We ran AMSET without the carriers' screening of phonons (r2SCAN's bands fitted to HSE06's, with spin-orbit coupling) on AsAuSe (#29) and found that its AMSET electron drift mobility at T = 600 K is 255 cm2/V·s, its n-type Seebeck coefficient S (10¹⁹ cm⁻³, 600 K, AMSET) is -321 uV/K, its AMSET electron mobility along the second-best axis at 600 K is 199 cm2/V·s, its intrinsic electron–polar-phonon scattering rate at 600 K is 17.1 per ps, its relative contribution of polar optical phonons to electron scattering in the pure crystal at 600 K is 86 % and its electrical conductivity at an electron concentration of 10¹⁹ cm⁻³ and 600 K (AMSET) is 272 S/cm.